Task: estimate the DFT-HSE06 result for U<sub>2</sub>NiAgSn<sub>2</sub> (space group No. 187).
Answer: net spin moment 0.9 μB/atom

Task: estimate the DFT (LDA) result for Cu7Ag (space group Fm-3m).
Answer: calculated band-gap energy 0.0 eV